Simulation summary

Compound, Symmetry, Theory, Remark, Energy relative to the composition-weighted average of TaRh2 and TaNi2 in their Immm forms [meV per atom]
monoclinic RhNiTa, C2, optPBE-vdW, doubtful: the cell and its end members may not have kept one structure, -39.20